Calculations on olivine Mg₂SiO₄ (uniaxial ε_[100] = -4.5%, ε_⊥ = 0) with GGA-PBEsol yield an electron band mass of 0.42 mₑ.